{"formula": "In6Te3SeS4", "sg": "P1", "xc": "DFT-r2SCAN", "ΔHf [eV atom⁻¹]": -0.55}
{"formula": "Lu2SnGeO7", "sg": "Imma", "xc": "WC", "remark": "doubtful: it includes the strain energy of another functional's geometry", "ΔHf [eV atom⁻¹]": -2.72}
{"formula": "Pt8Nb3Ta", "sg": "Immm", "xc": "r2SCAN+SOC", "remark": "doubtful: it includes the strain energy of another functional's geometry", "ΔHf [eV atom⁻¹]": -0.73}
{"formula": "GaAlSeS", "sg": "P-3m1", "case": "sheet, 1 layer", "xc": "DFT-r2SCAN", "remark": "doubtful: it includes the strain energy of another functional's geometry", "ΔHf [eV atom⁻¹]": -0.80}
{"formula": "Sn2Ge2SeS5", "sg": "P21", "xc": "r2SCAN+rVV10", "ΔHf [eV atom⁻¹]": -0.48}
{"formula": "Pd4PtTa2", "sg": "C2/m", "xc": "MACE-MPA-0 (machine-learned potential)", "ΔHf [eV atom⁻¹]": -0.50}
{"formula": "MoW4S6Te4", "sg": "Cm", "case": "freestanding sheet, 1 layer", "xc": "DFT (LDA)", "remark": "doubtful: it includes the strain energy of another functional's geometry", "ΔHf [eV atom⁻¹]": -0.60}
{"formula": "ZrW2Cr3N6", "sg": "P312", "xc": "MS-PBEl", "remark": "doubtful", "ΔHf [eV atom⁻¹]": -0.37}
{"formula": "SnZn2GeS6", "sg": "R3", "xc": "rev-vdW-DF2", "ΔHf [eV atom⁻¹]": -0.51}
{"formula": "Sc3PdNi2", "sg": "P4/mmm", "xc": "DFT-r2SCAN", "ΔHf [eV atom⁻¹]": -0.63}
{"formula": "TlCdCsCl6", "sg": "P312", "xc": "MACE-MPA-0 (machine-learned potential)", "ΔHf [eV atom⁻¹]": -1.29}
{"formula": "Na2RbAs", "sg": "Pmmn", "xc": "DFT (LDA)", "remark": "doubtful: it includes the strain energy of another functional's geometry", "ΔHf [eV atom⁻¹]": -0.39}
{"formula": "Tl2KCsSe4", "sg": "I422", "xc": "DFT (LDA)", "ΔHf [eV atom⁻¹]": -0.75}
{"formula": "Zr2MoB6", "sg": "P6/mmm", "xc": "DFT-HSE06", "remark": "doubtful: it includes the strain energy of another functional's geometry", "ΔHf [eV atom⁻¹]": -0.82}
{"formula": "Y4SiSe3", "sg": "I4/mmm", "xc": "DFT-HSE06", "remark": "doubtful: it includes the strain energy of another functional's geometry", "ΔHf [eV atom⁻¹]": -1.82}
{"formula": "AlCu5Ni2Pt2", "sg": "C2", "xc": "DFT-HSE06", "remark": "doubtful: it includes the strain energy of another functional's geometry", "ΔHf [eV atom⁻¹]": -0.22}